Simulation summary

| Compound | Space group | System | Functional | Remark | Result |
|---|---|---|---|---|---|
| Ga$_{7}$As$_{6}$Sb | R3m | - | vdW-DF-C09 | doubtful: it includes the strain energy of another functional's geometry | formation energy -0.27 eV per atom |
| Pb2ZnS2Se | Cmc21 | -1% biaxial strain in the (001) plane | PBEsol | - | atomic volume 27.5 Å³/atom |
| HgSnZnSe$_{3}$ | P3m1 | - | PET-OMat-S (machine-learned potential) | without LO-TO splitting | highest phonon wavenumber at q = 0 (without LO–TO splitting) 159 cm⁻¹ |
| LaPtPdIn | P63mc | - | LDA | - | density of states N(E) averaged over approximately E$_{F}$ ± 0.2 eV 0.511 states/eV per atom |
| CrO8SiY2 | I-4, no. 82 | under 2 GPa pressure | PET-MAD-S 1.6 (machine-learned potential) | - | atomic volume 11.2 Å³/atom |
| BaLaNO | Pca2$_{1}$ | - | AM05 | - | harmonic mean of the directional hole effective masses 1.620 mₑ |
| Ba$_{2}$Cu$_{2}$Cd$_{2}$O$_{5}$ | C2/m | - | r2SCAN | - | atomic volume 15.3 Å³/atom |
| NaAlTe$_{2}$ | I-42d | - | MN12-SX | - | calculated band gap 3.10 eV |
| In$_{2}$Al$_{6}$Sb$_{5}$As$_{3}$ | P3m1 | -1% (0001) biaxial strain | PET-OMAD-S (machine-learned potential) | - | atomic volume 27.6 Å³/atom |
| C16H10ZnN4O2 | P-1 | at 2 GPa | LAK | doubtful | m$_{e}$* 6.43 mₑ |
| In$_{4}$NP$_{2}$As | Pm | - | r2SCAN | - | formation energy -0.21 eV per atom |
| Mn$_{15}$Co | Cmmm | - | PBEsol | doubtful | formation energy -0.01 eV per atom |
| Zr$_{3}$GeN | Cmcm | - | HSE06 | without LO-TO splitting | highest phonon wavenumber at q = 0 (without LO–TO splitting) 555 cm⁻¹ |
| Sr$_{2}$NiO$_{3}$Br | P4/nmm | - | PBEsol | - | net magnetization 0.13 μB per atom |
| Cs$_{2}$MgGe | Cmcm | same cell size and shape as Cs$_{2}$MgPb | SOGGA | - | bulk elastic modulus 6 GPa |
| SrAgIn | P-62m | - | vdW-DF2 | - | formation energy -0.44 eV per atom |
| AuS | P21/c | - | vdW-DF3-opt2 | - | VRH shear modulus G 18.92 GPa; E$_{Hill}$ 50.51 GPa; VRH Poisson's ratio 0.335; polycrystalline longitudinal sound velocity 2.859 km/s; polycrystalline shear wave velocity 1.423 km/s |
| CuCoSn$_{4}$ | I422 | - | optB86b-vdW | - | formation energy -0.04 eV per atom |
| Zr$_{2}$RhNiCu$_{2}$In$_{2}$ | P-4m2 | - | optPBE-vdW | - | atomic volume 16.8 Å³/atom |
| Cs2RhF6 | P-3m1 | - | SevenNet-l3i5 (machine-learned potential) | - | elastic stiffness constant C$_{44}$ 4.86 GPa; VRH Poisson's ratio 0.326; polycrystalline longitudinal sound velocity 2.306 km/s; polycrystalline shear wave velocity 1.171 km/s; Θ$_{D}$ (elastic) 144.0 K |
| Ti$_{4}$Ir$_{2}$Co | R-3m | - | PBEsol | - | atomic volume 15.4 Å³/atom |
| Pb2HfZrO6 | P4/mmm | on the lattice of Pb2HfTiO6 | MGGAC | - | harmonic mean of the directional hole effective masses 0.430 mₑ |
| USbAsO$_{6}$ | - | sheet, under an in-plane biaxial strain of +3% | PET-OMat-S (machine-learned potential) | - | E(ε) − E(0) 9.293 meV per atom; average in-plane stress σ$_{2D}$ (+ tensile, − compressive) 1.513 N/m |
| Ba$_{4}$BiO$_{6}$ | R-3c | (10-10) in-plane biaxial strain of +2.4%, no out-of-plane cell relaxation | PBEsol | - | density of states N(E) averaged over approximately E$_{F}$ ± 0.4 eV 0.235 states/eV per atom; E(ε) − E(0) 11.98 meV per atom; ⟨σ$_{∥}$⟩ (tension positive) 4.037 GPa |